interstitial O in a stack of amorphous HfO2 between TiN(001) electrodes with 5.2 more O per nm², 1.5 Å from the electrode's outer plane at interface 1, 8.6×10¹³ per cm²
functional: r²SCAN
remark: one site in one model; includes another atom's leaving its site; includes a wider rearrangement of the stack; not checked against measurements
E$_f$ at the electrode's E$_F$ (O$_2$ molecule reference): -1.84 eV